First-principles data

Formula; Symmetry; Theory; Result
K2(NO2)(NO3); P2_1/m, #11; HSE06; calculated band gap 4.5 eV
Sc2TaC2; P-3m1; r²SCAN; energy of formation -0.8 eV/atom
NdCoSiF; P4/nmm, #129; r²SCAN; volume 16 Å³/atom
K5AgPb3I12; P2/m, #10; HSEsol; density 4.32 g/cm³